DFT results

At the rev-vdW-DF2 level, Ta2TiHfSe8 [P-1] shows a theoretical VBM–CBM gap of 0.00 eV.
At the HSE06 level, Cs3Rb2AuSb2 [R-3m] shows a c44 of 3.82 GPa, a VRH Poisson's ratio of 0.302, a vL (polycrystal) of 2.213 km/s, a transverse sound velocity vt of the polycrystalline aggregate of 1.180 km/s and a Debye characteristic temperature from elastic data of 111.2 K.
According to LDA, the point defect Lu_Nb in A15 triniobium aluminide [Pm-3n] (doped with 16.7% lutetium) has a mean density of states in a window of roughly ±0.4 eV centred on EF of 1.173 states/eV per atom.
At the PET-OMat-S (machine-learned potential) level, Ni substituting for Pt (site 1 of 4) in Pt7In3 [P-1] (1 in 21) shows a substitution energy E_sub of 0.40 eV.
At the r2SCAN level, Ta2Zr2Mg5 [Immm] shows a density ρ of 5.757 g/cm³, a mean nearest-neighbour (NN) spacing of 2.927 angstrom, a lattice parameter a of 3.689 angstrom, a length of lattice vector b of 10.15 angstrom, a lattice constant c of 10.26 angstrom and an average distance between Zr and its 12 nearest neighbours of 3.117 angstrom.
According to MEAM (force field), Fe3Mn [P4/mmm] has an average volume per atom of 11.8 A^3/atom.
At the PBEsol level, Ca substituting for Ni in Ni3In [Pm-3m] (1 in 24) shows a mean density of states in a window of roughly ±0.4 eV centred on EF of 1.215 states/eV per atom, a spin polarization near EF of -15.21 %, a net spin magnetization integrated over the cell of 2.844 μB and a largest local magnetic moment (spin contribution) of 0.264 μB.
At the r2SCAN+D3(BJ) level, the neutral point defect Va_S (site 7 of 8) in Mo2TiWS8 [P3m1] (36-atom supercell, referenced to the pure elements) shows a ΔEf of 3.43 eV.
At the PBEsol level, the point defect Pd_Au (next to 6 Au and 6 Cu) in Cu2Au7 [P-31m] (site fraction 1/21) (remark: doubtful) shows a substitution energy E_sub of -0.38 eV.
According to PBEsol, SnAlAu2Sr [P4/nmm] has an average volume per atom of 22.6 A^3/atom.
At the HSE06 level, the point defect Sb_P (4-fold site) in Cu4Sr2GeP3 [P-4m2] (site fraction 1/12) shows a substitution energy E_sub of 0.07 eV.
According to vdW-DF3-opt1, Cd6SSe2Te3 [Cm] has an enthalpy of formation of -0.45 eV per atom.
According to LDA, a zirconium titanate(110) slab [I4_1md] (d_slab = 9.4 Å) has a CBM depth below vacuum of 4.78 eV.
According to RS-DDH, the neutral point defect Cu_i in Hf5SSe9 [P3m1] (60-atom supercell) has a theoretical largest Eg near the Fermi energy of 0.644 eV and a theoretical E_LUMO − E_HOMO of 0.000 eV.
At the HSEsol level, a slab model of the (110) surface of AlAu2 (thickness t ≈ 8 Å) shows a mean density of states in a window of roughly ±0.2 eV centred on EF of 0.299 states/eV per atom.
According to r2SCAN, AuAl11Mn [Cm] has a mean density of states in a window of roughly ±0.4 eV centred on EF of 0.410 states/eV per atom.
At the HISS level, a (001) film of HfZrCuSi4 (about 7 Å thick (on the ordered crystal's own axes), with Zn for the outermost Cu) shows a mean density of states in a window of roughly ±0.2 eV centred on EF of 0.329 states/eV per atom.
At the r2SCAN0 level, BiSb3Se2Te4 [Pm] (remark: doubtful: it includes the strain energy of another functional's geometry) shows an alloy formation enthalpy from the R-3m parent compounds Sb2SeTe2 and Bi2SeTe2 of 1.156 meV atom⁻¹.
According to PBEsol, a CoVGe(010) slab [Pnma] (d_slab = 3.6 Å) has a surface energy of 2.23 J/m².
At the PET-OMat-S (machine-learned potential) level, the neutral point defect H_i in ZnNiPt2 [P4/mmm] (32-atom supercell, referenced to the pure elements) shows a ΔEf of 0.38 eV.
According to SevenNet-l3i5 (machine-learned potential), CeLuGa2O6 [R32] has an average volume per atom of 11.5 A^3/atom.
According to HLE17, GaInTe2 [P3m1] has a theoretical VBM–CBM gap of 0.72 eV.
According to HSE06, Cd3Mg2Se3Te2 [R3m] has a theoretical VBM–CBM gap of 1.24 eV.
According to PBEsol, a WV(001) slab [Imma] (d_slab = 13.0 Å) has a surface energy of 3.23 J/m².
According to PBEsol, the point defect Ga_Zn (site 2 of 3) in Zn5SeTe4 [I-4m2] (site fraction 1/15) has a theoretical largest Eg near the Fermi energy of 0.834 eV and a theoretical E_LUMO − E_HOMO of 0.000 eV.
According to r2SCAN, a Cu3Ni7(100) slab [C2/m] (d_slab = 12.3 Å) has a mean nearest-neighbour (NN) spacing of 2.438 angstrom, a film thickness (nucleus to nucleus) of 11.09 angstrom and a shortest nearest-neighbor distance of 2.402 angstrom.
According to HSE06, the neutral point defect Si_Cu in CuBaSi [P2_13] (24-atom supercell, referenced to the pure elements) (remark: doubtful: it includes the strain energy of another functional's geometry) has a ΔEf of -0.23 eV.
At the OFR2 level, the point defect Zr_La (next to 4 Al and 4 Mg) in Al2La3Mg [P-3m1] (site fraction 1/18) (remark: doubtful: it includes the strain energy of another functional's geometry) shows a substitution energy E_sub of 0.44 eV.
At the rVV10 level, a nanosheet of ScTeI [Pmmn] (3 layers thick) shows a hole effective mass mh* harmonically averaged over directions of 0.243 m₀.
At the BLYP level, a NiIrSi(110) slab [F-43m] (d_slab = 11.5 Å) shows a mean density of states in a window of roughly ±0.2 eV centred on EF of 0.574 states/eV per atom.
According to PBEsol+SOC, Ru4Pt2CoNiAl8 [I4/mmm] has a net spin moment of 0.03 μB per atom.
According to LDA, the point defect Sn_Ga in Ga2Fe6B [P31m] (site fraction 1/6) has a mean density of states in a window of roughly ±0.4 eV centred on EF of 0.859 states/eV per atom, a spin polarization near EF of -38.38 %, a net spin magnetization integrated over the cell of 37.96 μB and a largest local magnetic moment (spin contribution) of 2.290 μB.